ordered Mg0.5Cd0.5Te0.5Se0.5 (space group Cc); DFT (PBEsol); incompressibility 43 GPa
NbFe4B2 (space group Cmmm); MACE-MPA-0 (machine-learned potential) (remark: doubtful: it relaxed to a cell whose proportions differ from the given one's by over 8%); incompressibility 170 GPa
BaGa2Se4 (space group Cccm); PET-MAD-S 1.6 (machine-learned potential); incompressibility 29 GPa
ordered Cd0.25Hg0.25Zn0.5Te0.75Se0.25 (space group Pm); DFT (PBEsol); incompressibility 48 GPa
IrRu3O8 (space group Immm); r2SCAN meta-GGA; incompressibility 290 GPa
Pb2CdS2Se (space group P1); DFT (PBEsol) (remark: doubtful: it relaxed to a cell whose proportions differ from the given one's by over 8%); incompressibility 40 GPa
Cs2GeBrCl4I (space group I4mm); DFT (PBEsol); incompressibility 12 GPa
Ta2WCu (space group P4/mmm); EAM (force field) (remark: doubtful: it relaxed to a cell whose proportions differ from the given one's by over 8%); incompressibility 165 GPa